DFT results

| formula | space group | functional | magnetic moment [μB per atom] |
|---|---|---|---|
| Gd$_2$NiO$_4$ | #139 | r2SCAN+U | 0.00 |
| CaFeF$_4$ | #140 | r2SCAN+U | 0.00 |
| TiBi | #194 | r2SCAN | 0.00 |
| CrN | I41md | r2SCAN | 0.00 |
| Cs3NbF6 | P-1 | r2SCAN | 0.20 |
| MnC4N6 | Pnnm | r2SCAN | 0.00 |
| Sr6FeIr2O12 | C2/m | r2SCAN+U | 0.38 |
| Fr$_2$CaZn$_3$F$_{12}$ | #166 | r2SCAN | 0.11 |
| Gd$_2$Ge$_2$O$_7$ | #2 | r2SCAN | 0.00 |
| CrAu$_4$Zn$_3$ | #166 | r2SCAN | 0.00 |
| YMn2B2 | C2/c | r2SCAN | 1.03 |
| Ba$_4$AgSe$_3$ | #47 | r2SCAN+rVV10 | 0.04 |
| Sr$_2$CuWO$_6$ | #12 | r2SCAN | 0.00 |
| Na$_2$Mn$_2$Si$_2$O$_7$ | #14 | r2SCAN+U | 0.00 |
| LiCrH4 | I41/amd | r2SCAN | 0.49 |
| Mn$_3$OF$_5$ | #1 | r2SCAN+U | 0.00 |